Computed values

HSE06 predicts that V_N near the Al0.25Ga0.75N/GaN(0001) interface, with the Al0.25Ga0.75N pseudomorphic (6.0 Å into Al0.25Ga0.75N from interface 1, Ga-face GaN (0001) / Al0.25Ga0.75N, mixed 1 Al, 3 Ga coordination) (remark: one site in one model; one charge is only metastable; this method missed its lab check) has a Franck–Condon (vertical) charge transition level, -1 → 0, above the GaN valence band edge of 2.64 eV, a Franck-Condon shift in the final state of the -1 → 0 charge transition of 0.78 eV and a ΔQ between the relaxed geometries of charge states 0 and -1 of 2.9 amu^½ Å.
rev-vdW-DF2 gives the cyclic surface species cyclo[CH(SiH3)CHCHCHCH] on the mixed cobalt/silicon-terminated CoSi2(110) face a ΔZPVE on adsorption of 0.01 eV, a Bader net charge Q_ads of -1.15 e, a work function change upon adsorption at one adsorbate per 1.21 nm² of -0.50 eV and a largest harmonic frequency of the adsorbed species of 3102 cm⁻¹.
HSE06 on r²SCAN geometries gives an extra Ca atom in hydrogenated amorphous carbon (a-C:H) with 36% H (mean over cells' lowest sites) (remark: not checked against measurements; the glass is a bond-switching model; charge or spin leaves the guest in some cells; an electronic state is unsure) an ε(+1/0) − E_v of 1.93 eV.
r²SCAN+rVV10 gives polar orthorhombic (Pca21) Hf0.5Zr0.5O2 with Co on 6.25% of the cation sites and compensating vacancies on 3.12% of the O sites (zero stress, one Hf15Zr15Co2O62 SQS supercell, coherent switching, oxygen moving across the cation planes, Pbcm pathway) (remark: this method missed its lab check; real films switch at far lower fields) an intrinsic coercive field from max. dE/dP along the path, forward switching of 20.1 MV/cm and an E_c,int from the path's maximum slope, backward direction of 13.1 MV/cm.
r²SCAN gives a near-interface Si dangling bond with three N back-bonds at Si3N4 on both polar faces of GaN (GaN(000-1)/a-Si3N4, N face, interface 2, distance 1.0 Å into a-Si3N4) (remark: one site in one model; one charge is only metastable; the same calculation in HSE06 missed its lab check) a Fermi level position above the GaN VBM where the stable charge state changes between +1 and 0 of 2.37 eV and a Fermi level position above the GaN VBM where the stable charge state changes between 0 and -1 of 2.71 eV.
r²SCAN+rVV10 predicts that amorphous Ta2O5 bearing 4.7 OH per nm², with adsorbed NH3 (coverage 0.79 × 10¹⁴ cm⁻², molecular state) (remark: one small patch, and a learned potential made the glass; the surface is metastable, as it has a lower form) has a sum of the net atomic Bader charges over the adsorbate of 0.11 e and a vacuum-level change caused by the adsorbate of -0.33 eV.
vdW-DF2 predicts that MeOH adsorbed on θ-TaN(0001), with a full layer of NH in the places of the next N (coverage 1.12 × 10¹⁴ cm⁻², molecular state) (remark: not checked against measurements; an idealized termination) has an adsorption energy (negative if bound) of -0.31 eV.
transition-state theory on optB88-vdW//r²SCAN+rVV10 (no better than guessing on published processes) gives the initial uptake of bis(cyclopentadienyl)ruthenium after the inhibitor butanethiol (100 Pa; a full layer wherever it stays) on bare TiN(100) versus amorphous Si3N4 with 4.3 NH2 and 4.3 NH per nm² (precursor at 10 Pa) (remark: r2SCAN+rVV10 missed its lab check on sticking probabilities; first steps on ideal surfaces, not a film's selectivity; one patch of a glass that a learned potential made; the slab has a lower form; this approach missed its lab check on selectivity; uptake on TiN(100) is rough) a log10 of the uptake rate on TiN(100) over that on Si3N4 at 150 °C of -45.6, a log10 of the uptake rate on TiN(100) over that on Si3N4 at 250 °C of -36.7 and a log10 of the uptake rate on TiN(100) over that on Si3N4 at 350 °C of -30.6.